First-principles data

* ZrTaCo4 (No. 216), V(Zr) (q = 0), 24-atom host supercell: PBEsol+DMFT largest local d moment surviving at long times in the paramagnet 0.418 μB, maximum equal-time d-shell moment 1.529 μB